Computed values

DFT (r2SCAN) gives Mo at the Σ3 (111)[1-10] symmetric tilt grain boundary (coherent twin) in fcc Cu (substituting for Cu, 1.51 solute atoms per nm²) (remark: the solute's site lies off the boundary plane) a shortest Mo–Cu interatomic distance of 2.57 Å, a Bader charge of the Mo solute of 0.57 e and a GB expansion along the plane normal, referenced to the clean GB of 0.04 Å.